Compound, Space group, Theory, Bulk modulus B0 [GPa]
S4O12, P-421c, r²SCAN+D4, 14
CoNi6Pd, Fm-3m, r2SCAN, 193
Sr9Nb7O24, R-3, r2SCAN, 159
BeB9O13(OH)3, P1, r2SCAN, 149
V2Mn3Al, P-3m1, r2SCAN, 97
ordered Ta0.5Nb0.5Os3, P-6m2, r2SCAN, 352
Co3(AsO4)2 (cobalt arsenate), P-1, r²SCAN+U, 79
Ti3OsIr, C2/m, PBEsol, 227